crystal  space group  case  functional  remark  result
bare Cu(111)  -  reaction [C4H9S]* + Hf(MeCp)2Me(OMe) → Me* + [C4H9S]Hf(MeCp)2(OMe)* (Hf(MeCp)2Me(OMe) = methoxo(methyl)bis(methylcyclopentadienyl)hafnium) at a full inhibitor layer of butanethiol (bound by BuSH → C4H9S* + ½ H2; 6.1 per nm²), 1.48 nm² cell, gas at 10 Pa  transition-state theory on optB88-vdW//r2SCAN+rVV10  not checked against measurements; a higher saddle may lie on the way; an inhibitor lifts off the surface, over an unknown barrier; from a constrained structure, not a true saddle; includes a rearrangement of the surface; the top may be a constrained point on the way into the layer; with estimated vibrations  Arrhenius activation energy of the reaction from the adsorbed state (250 °C) 2.02 eV; log10 of the rate constant of the reaction from the adsorbed state in s⁻¹ (250 °C) -7.9; log10 of the forward rate per site in s⁻¹, ignoring the reverse reaction (250 °C) -16.2
clean Cu(111) vs. amorphous SiO$_{2}$ with 4.1 OH/nm²  -  initial uptake of HfCl4 after the inhibitor 1-octanethiol (100 Pa; a full layer wherever it stays), p$_{precursor}$ = 10 Pa  transition-state theory on rev-vdW-DF2//r2SCAN+rVV10 (no better than guessing on published processes)  this method missed its lab check on sticking probabilities; first steps on ideal surfaces, not a film's selectivity; one patch of a glass that a learned potential made; the slab has a lower form; this approach missed its lab check on selectivity; uptake on Cu(111) is rough  log10 of the uptake rate on Cu(111) over that on SiO2 (150 °C) -44.3; log10 of the uptake rate on Cu(111) over that on SiO2 (250 °C) -36.1
clean Si(111)-2×2 with adatoms  -  band of the symmetric Ge-H stretch of GeH3 bonded to Si (one mode per cell) at the reacting site after the step GeH4(g) → GeH3* + H* (at an adatom and the nearest rest atom (bare Si and bare Si)), A$_{cell}$ = 1.5 nm²  rev-vdW-DF2  not checked against measurements; the product may have lower forms  infrared intensity (per cell, field normal to the surface) 72 km/mol
In-Ga-O in the amorphous phase (In:Ga at. ratio 1:5)  -  O atom (neighbours Ga at 1.83 Å (which has 4 O), Ga at 1.90 Å (4 O), Ga at 2.05 Å (4 O); 2.29 Å from the defect) at an O vacancy holding one H (charge -1; as H on metal; the missing O was bonded to 3 Ga; nearest metals Ga at 1.8 Å, Ga at 1.9 Å, Ga at 2.2 Å, Ga at 3.3 Å and Ga at 3.9 Å)  r2SCAN meta-GGA  such values missed their lab check; a learned potential made the glass; metals trap two of the electrons, and in HSE06 such forms are almost never as stable as charge +1  quadrupole coupling C_Q of ¹⁷O 5.37 MHz; field-gradient asymmetry η 0.75
InGaZnO4  P2/m  Al on Zn's site next to a vacancy of O, with its cations ordered, on the O site with 2 Ga + 2 Zn neighbours at a mean 2.03 Å, net spin 1 μB at charge +2 and 0 μB at charge +1, in a metastable form at charge +2  HISS + one-dimensional multiphonon theory with HSE06 coupling  one charge is never the lowest (negative U); the pair isn't bound at some charges; depends on where the coupling is taken; such values missed their lab check badly, and real capture can be far faster  direct multiphonon capture cross-section at 300 K (hole capture at charge +1) 6.2e-20 cm²
clean Pt(111) vs. amorphous SiO$_{2}$ with 4.1 OH/nm²  -  initial uptake of bis(cyclopentadienyl)dihydridomolybdenum with no inhibitor, p$_{precursor}$ = 10 Pa  transition-state theory on optB88-vdW//r2SCAN+rVV10 (no better than guessing on published processes)  r2SCAN+rVV10 missed its lab check on sticking probabilities; first steps on ideal surfaces, not a film's selectivity; one patch of a glass that a learned potential made; the slab has a lower form; this approach missed its lab check on selectivity; uptake on Pt(111) may be too high; uptake on SiO2 may be too high  log10 of the uptake rate on Pt(111) over that on SiO2 (350 °C) 3.4
an isolated pair of neutral As and Au atoms  -  lowest electronic state found, the interaction energy over the bare nuclei's repulsion  scalar-relativistic r2SCAN  not checked against measurements  screening function (0.35 Å apart) 0.0835; screening function (0.4 Å apart) 0.0656; screening function (0.45 Å apart) 0.0521; screening function (0.5 Å apart) 0.0414; screening function (0.6 Å apart) 0.0260; screening function (0.7 Å apart) 0.0171
a free-standing (001) film of 6 cation layers cut from polar orthorhombic (Pca21) Hf0.5Zr0.5O2  -  polar axis c, Hf and Zr in alternate planes, with 2 × (F⁻ added on the positive face and O replaced by F on the negative face) per 26 Å² cell, faces named by its polarization as cut  r2SCAN on r2SCAN+rVV10 geometries  not checked against measurements; the film left that phase as it relaxed, and what it became depends on the search; rough, as the bare film leaves this phase  energy change from the bare film (per pair of charges put on the faces, taking up HF and giving off H2O, negative if favorable) -3.065 eV
AlO on W(110)  -  -  optB88-vdW//rev-vdW-DF2  the same calculation in rev-vdW-DF2 missed its lab check  formation energy (against Al(s), H2O(g) and H2(g)) -2.19 eV
Mn at the [1$\bar{1}$00](11$\bar{2}$1) STGB in hcp Ru (tilt axis [1$\bar{1}$00], boundary plane (11$\bar{2}$1))  -  0.84 nm² per solute atom  GGA-PBEsol  the same calculation in r2SCAN missed its lab check  segregation energy from a substitutional site in bulk Ru (negative if bound) (most stable site) -0.24 eV
process e⁻ + GeH$_{2}$(SiH$_{3}$) → GeH$_{2}$⁻ + SiH$_{3}$ (DEA, gas phase)  -  -  r2SCAN-D4//ωB97X-D3(BJ)  not checked against measurements  thermochemical threshold energy at 0 K 0.89 eV
amorphous phase of Hf$_{2}$Si$_{2}$O$_{5}$N$_{2}$  -  reaction Hf-N + NH3 → Hf-NH2 + H-N of one molecule with one Hf-N bond, at one 2.06 Å bond picked for a low transition state, with the attacked Hf bonded to 3 O and 2 N, and the leaving N to 4 Hf at angles of 94°, 103° and 136° to the bond, with the molecule beside it, before it reacts  r2SCAN+rVV10  a learned potential made the glass  distance from the attacked Hf to the leaving N 2.07 Å; distance from the attacked Hf to the molecule's N 2.29 Å; distance from the molecule's N to the transferred H 1.03 Å; distance from the leaving N to the transferred H 2.94 Å
cubic Ta  Im$\bar{3}$m  large monolayer island on the (110) surface, unreconstructed, Wulff construction at 0 K using steps along [1$\bar{1}$0], [1$\bar{1}$1] and [001]  r2SCAN+rVV10 on rescaled PBEsol geometries  this method missed its lab check; run without spin, though a magnetic state lies lower  ratio of the island's greatest width to its least 1.51; share of the island's perimeter (taken by the step along [1-10]) 15 %; share of the island's perimeter (taken by the step along [1-11]) 39 %; share of the island's perimeter (taken by the step along [001]) 46 %
the gas-phase dissociative electron attachment e⁻ + PH2(OMe) → PH(OMe) + H⁻  -  -  PBE0-D3(BJ)//ωB97X-D3(BJ)  not checked against measurements  thermochemical threshold energy at 0 K 2.58 eV
gaseous CoCl2(PMe3)  -  name: dichloro(trimethylphosphine)cobalt  ωB97X-D3(BJ)  -  Hirshfeld spin population on the trimethylphosphine ligand 0.11
uncovered (110) surface of TiO$_{2}$ in the rutile structure  -  etch step *OH + *OH → *O + H2O(g) (H2O forming from OH and a neighbouring OH; once the site has reacted with 2 HF), A = 1.15 nm² per surface cell  transition-state theory on HSE06-D3(BJ)//r2SCAN+rVV10  not checked against measurements; sensitive to the slab's thickness; the initial surface may have a lower form; the products lie above the transition state  log10 of the rate constant of crossing the barrier in s⁻¹ (25 °C) -10.1; log10 of the rate constant of crossing the barrier in s⁻¹ (250 °C) -0.2; log10 of the rate constant of crossing the barrier in s⁻¹ (600 °C) 5.1
aqueous-phase scission of the silicon–oxygen bond in Si(OSiH$_{3}$)$_{2}$Cl-OSiH$_{3}$ (a molecular model for SiO$_{2}$) by the F⁻ ion  -  3 additional explicit water molecules, 1 M etchant, associative mechanism  LC-ωPBE-D3(BJ)/SMD//B3LYP-D4  this method missed its lab check  Gibbs energy of the reactant complex relative to the separated reactants (25 °C) 35.3 kJ/mol; Gibbs energy of the first transition state relative to the separated reactants (Si-F forms, 25 °C) 46.7 kJ/mol; Gibbs energy of the intermediate relative to the separated reactants (adduct, 25 °C) 12.4 kJ/mol; Gibbs energy of the second transition state relative to the separated reactants (Si-O breaks, 25 °C) 98.3 kJ/mol; Gibbs energy of the product complex relative to the separated reactants (25 °C) 25.0 kJ/mol
HiPr-amd adsorbed on Co/Si-terminated CoSi2(110)  -  HiPr-amd: N,N'-diisopropylacetamidine  detailed balance with unit sticking on optB88-vdW//rev-vdW-DF2  the same calculation in rev-vdW-DF2 missed its lab check on binding energies  log10 of the desorption rate constant in s⁻¹ (200 °C) 1.4; log10 of the desorption rate constant in s⁻¹ (300 °C) 4.7; log10 of the desorption rate constant in s⁻¹ (400 °C) 7.0
ZnEt2 adsorbed on bare AlN(10-10)  -  coverage 0.59 per nm², reacted: split into ZnC2H5 (on N) and C2H5 (on Al), 1 Zn-C bond opened  r2SCAN+rVV10  not checked against measurements; other products may be lower  reactive adsorption energy from the gas (negative if exothermic) -2.83 eV
hexagonal Ti$_{2}$AlN  P6$_{3}$/mmc  interstitial W ($\mathrm{W_{i}}$) diffusion  PBEsol on r2SCAN geometries  not checked against measurements; a lower, disordered structure isn't counted  migration barrier (within the (001) plane) 0.36 eV; upper bound on the migration barrier (in all three dimensions) 8.70 eV; solution energy at the highest saddle (against bulk W) 4.25 eV
hydrogenated amorphous silicon carbonitride (SiCN:H) with 39% H (modelled as Si36N22C28H54)  -  reaction Si-CH3 + HF → Si-F + CH4 of one molecule with one Si-CH3 bond, lowest found in a search over such bonds  rev-vdW-DF2 on r2SCAN+rVV10 geometries  the same calculation in r2SCAN+rVV10 missed its lab check on reaction energies; the glass is a bond-switching model  reaction energy (from the free gas and the empty glass, with the by-product removed to the gas, negative if favourable) -2.09 eV
quartz (SiO$_{2}$)  P3$_{2}$21  ($\mathrm{Ge_{Si}}$ + $\mathrm{V_{O}}$) complex, charge +1, spin 1/2, about C1 symmetry, nucleus: Si with 4 O at 1.58 to 1.81 Å, part of the defect, 4.37 Å from the atom with the most spin  PBEsol on HSE06 geometries  this charge is never the stable one  net spin on the atom (in its Voronoi cell) 0.001 electrons
shorted parallel-plate capacitor made of (0001)-oriented WZ Al$_{0.75}$Sc$_{0.25}$N and (111)-oriented, tantalum-terminated TaC electrodes  -  8 cation layers thick, ordered alloy with minority cations in zigzag chains, rock-salt TaC strained to match the film, abrupt interfaces, single domain  HSE06 band edges on the r2SCAN+rVV10 line-up  this method missed its lab check  electron barrier (interface that the polarization points away from) 1.99 eV; electron barrier (interface that the polarization points toward) 1.07 eV; hole barrier (interface that the polarization points away from) 2.92 eV; hole barrier (interface that the polarization points toward) 3.84 eV
Sc-doped polar orthorhombic Hf$_{0.5}$Zr$_{0.5}$O$_{2}$ (Pca2₁) with Sc on 6.25% of cation sites and charge-compensating vacancies on 1.56% of O sites  -  in-plane cell vectors of the polar phase's (111) plane scaled by 0% biaxial strain, own orientation of lowest energy, one special quasi-random Hf$_{15}$Zr$_{15}$Sc$_{2}$O$_{63}$ cell  r2SCAN+rVV10  not checked against measurements  shortest edge of the pseudocubic cell 5.046 Å; middle edge of the pseudocubic cell 5.074 Å; longest edge of the pseudocubic cell 5.238 Å